DFT results

Calculations on SiH4 adsorbed on Si-terminated ZrSi2(021) (axes c < a < b) with optB88-vdW//rev-vdW-DF2 (remark: the same calculation in rev-vdW-DF2 missed its lab check on binding energies) yield a ΔG_ads (harmonic approximation, 200 °C, 10 Pa) of 0.69 eV, a ΔG_ads (harmonic approximation, 300 °C, 10 Pa) of 0.89 eV and a ΔG_ads (harmonic approximation, 400 °C, 10 Pa) of 1.10 eV.